First-principles data

HfZr2Ti3N6 (space group P3m1) / MS2 (remark: doubtful: it includes the strain energy of another functional's geometry) / formation energy -1.81 eV atom⁻¹
Gd2CoGa4Al4 (space group P4/mmm) / MACE-MPA-0 (machine-learned potential) / formation energy -0.44 eV atom⁻¹
Lu2Zr2O7 pyrochlore / PBE / formation energy -3.41 eV atom⁻¹
ZrTaTi6Si8 (space group Pmm2) / RPBE (remark: doubtful: it includes the strain energy of another functional's geometry) / formation energy -0.44 eV atom⁻¹
ordered K0.5Li0.5TaO3 (space group Cmmm) / SevenNet-l3i5 (machine-learned potential) / formation energy -2.61 eV atom⁻¹
WReS4 (space group P-6m2) / PET-MAD-S 1.6 (machine-learned potential) (remark: doubtful: it includes the strain energy of another functional's geometry) / formation energy -0.64 eV atom⁻¹
WIrAl3 (space group I4mm) / PET-OMat-S (machine-learned potential) / formation energy -0.33 eV atom⁻¹
HfNb3O8 (space group C2/m) / PBE / formation energy -2.75 eV atom⁻¹
NbV3Si4 (space group Pmmm) / LDA (remark: doubtful: it includes the strain energy of another functional's geometry) / formation energy -0.36 eV atom⁻¹
Ti3C2Si (space group P63/mmc) / PET-MAD-S 1.6 (machine-learned potential) / formation energy -0.97 eV atom⁻¹
Ga2NAs (space group P3m1) / PBEsol / formation energy -0.12 eV atom⁻¹
NaGaSeTe (space group P63mc) / PBE+D3(BJ) / formation energy -0.16 eV atom⁻¹
ordered Ba0.75Sr0.25 (space group P63/mmc) / PBEsol / formation energy 0.01 eV atom⁻¹
SrZnRuO4 (space group I4mm) / PBE (remark: doubtful: it includes the strain energy of another functional's geometry) / formation energy -1.38 eV atom⁻¹
CaLaCoO4 (space group P212121) / PBE+U / formation energy -2.79 eV atom⁻¹
MoSn3S8 (space group R-3m) / PW91 (remark: doubtful: it includes the strain energy of another functional's geometry) / formation energy -0.36 eV atom⁻¹